At the PBEsol on HSE06 geometries level, a Pd substitutional on Zr (Pd<sub>Zr</sub>) in monoclinic zirconia (P2<sub>1</sub>/c, monoclinic) (charge -1, spin 1/2, about C1 symmetry, nucleus: Zr with 7 O at 2.00 to 2.32 Å, 3.94 Å from the atom with the most spin) (remark: hardly checked against measurements for such a metal; the isotropic part is numerically unsure by about 3 MHz; the isotropic part lacks core polarization) shows an isotropic ⁹¹Zr hyperfine coupling a of -5.04 MHz.